Simulation summary

[PET-OMat-S (machine-learned potential)] Al2NP (11-20) in R3m, 8.6 Å thick layer: surface energy = 0.44 J/m2
[HSEsol] In3As2Sb in P3m1: calculated gap between filled and empty levels = 0.128 eV
[r²SCAN] Ge3Si4 in Cm, P substitutional on Si (PSi) (site 3 of 8), doped with 12.5% phosphorus: calculated widest gap near the Fermi level = 0.493 eV, calculated gap between filled and empty levels = 0.000 eV
[SCAN] AgCuGa2O4 in P-6m2, (11-20) surface, 6.0 Å film: electron affinity = 4.20 eV
[PBEsol] ordered CdSe0.4Te0.6 in I-4m2: volume = 31.7 Å³/atom
[PBE+D3(BJ)] ZrNCl in R-3m, sheet, 3 layers: mean distance to the nearest neighbour = 2.336 Å, height between the outermost atoms = 24.60 Å, mean spacing of the layers = 9.185 Å
[AM05] CsKMnH6 in F-43m (remark: doubtful: it includes the strain energy of another functional's geometry): energy of formation = -0.03 eV/atom
[HSEsol] HgTe in F-43m, (110) surface, 9.2 Å film: calculated smallest direct gap = 1.213 eV; vs lab value: bulk HgTe (F-43m): band gap = 0.0 eV (300 K)
[PBE] NbFeSb (niobium iron antimonide) in F-43m, neutral missing Fe atom (VFe), 24-atom host supercell (remark: doubtful: the moment doesn't fit the electron count, so bands are partly filled on this k-mesh): net spin moment of the cell = 1.778 μB, largest spin moment on one atom = 0.162 μB
[PBE] bismuth-I (11-20), 11.5 Å thick layer: work function = 4.24 eV; vs lab value: Bi (rhombohedral, R-3m): work function = 4.34 eV
[PBEsol] Al3GaN4 in Pm-3m, Ti substituting for Ga, 1 in 4: lattice constant a = 4.103 Å, mean distance from the doped site to its 6 nearest neighbours = 2.073 Å, change in volume per atom = 0.562 %
[PBE] ordered Cs1.5Rb1.5OBr in Fmmm: density = 3.721 g/cm³, mean distance to the nearest neighbour = 3.081 Å, lattice constant a = 11.16 Å, lattice constant b = 11.48 Å, lattice constant c = 11.79 Å, mean distance from Rb to its 2 nearest neighbours = 2.798 Å
[HSE06] ordered Hf0.5Ti0.5O2, (001)-oriented film, film thickness ~7 Å, plane indexed on the ordered lattice: calculated band gap = 4.70 eV
[PBEsol] Hf2TaNbSe8, sheet: density of states within about 0.4 eV of the Fermi level = 0.422 states/eV per atom
[PBE] ordered Sc0.8In0.2N in R-3m, neutral missing N atom (VN) (site 1 of 3), 30-atom supercell, elemental reference states: defect formation energy = 3.39 eV
[r²SCAN] Hf3Nb5C2N6 in Amm2: density = 10.23 g/cm³, mean distance to the nearest neighbour = 2.199 Å, lattice constant a = 4.425 Å, lattice constant b = 6.417 Å, lattice constant c = 12.67 Å, mean distance from N to its 6 nearest neighbours = 2.256 Å
[PBEsol] Nb2AsP in Imm2, (010) surface, 5.1 Å film: work function = 4.46 eV
[r²SCAN] LiGaO2 in Pna21, (010) surface, 9.6 Å film: ionization energy = 6.75 eV
[PBEsol] ordered PtS0.5Se1.5 in Cm, neutral missing S atom (VS), 36-atom supercell, elemental reference states (remark: doubtful: it includes the strain energy of another functional's geometry): defect formation energy = 2.12 eV
[PET-OMat-S (machine-learned potential)] Sn6Ge3PbSi2 in C2: bulk modulus = 42 GPa
[PBE] LaRh2As2 in P4/nmm, (100) surface, 6.5 Å film: surface energy = 1.00 J/m2
[PBEsol] ordered AlP0.5As0.5 in Cm, neutral missing Al atom (VAl) (site 2 of 6), 48-atom host supercell: mean outward shift of the defect site's first shell of neighbours = -0.237 Å, largest shift of a host atom = 0.341 Å
[r²SCAN] MnP (manganese phosphide) in Pnma, neutral antisite Mn on the P sublattice (MnP), supercell of 32 atoms, under phosphorus-rich conditions (remark: doubtful: it includes the strain energy of another functional's geometry): defect formation energy = 4.72 eV
[PBEsol] B20 RuGe (001), 4.8 Å thick layer: surface energy = 1.55 J/m2
[PBE] corundum-type In2O3 in R-3c, (0001) surface, 12.1 Å film: ionization energy = 6.38 eV; vs lab value: In2O3 (Ia-3): ionisation energy = 8.15 eV
[HSE06@PBE] fluorite-type strontium chloride (111), 8.0 Å thick layer: calculated band gap = 6.58 eV; vs lab value: bulk SrCl2 (Fm-3m): band gap = 7.5 eV
[MACE-MPA-0 (machine-learned potential)] Pt2Pd3 in C2/m: shear modulus (Hill average) = 57.20 GPa, Young's modulus (Hill average) = 155.9 GPa
[PBE] Pb6SeSTe4 in Cmmm (remark: doubtful: it includes the strain energy of another functional's geometry): energy of formation = -0.41 eV/atom
[PBEsol] Ta2NbP3 (010) in Amm2, 4.9 Å thick layer (remark: doubtful: the cell's symmetry or starting geometry may have kept it from a lower structure): mean distance to the nearest neighbour = 2.491 Å, distance between the film's outermost nuclei = 3.915 Å, shortest distance between two atoms = 2.421 Å
[HSE06@PBE] ordered Sn0.5Ge0.5SSe in C2/m, two-dimensional structure, 2-layer: electron affinity = 5.43 eV
[rSCAN] chalcopyrite silver aluminium selenide (110), 10.4 Å thick layer: calculated smallest direct gap = 2.123 eV; vs lab value: bulk AgAlSe2 (chalcopyrite, I-42d): band gap = 2.55 eV
[r²SCAN] 4H-zinc sulphide, In substitutional on Zn (InZn) (site 1 of 2), doped with 25% indium: lattice constant a = 3.843 Å, lattice constant c = 13.52 Å, mean distance from the doped site to its 4 nearest neighbours = 2.667 Å, change in volume per atom = 10.52 %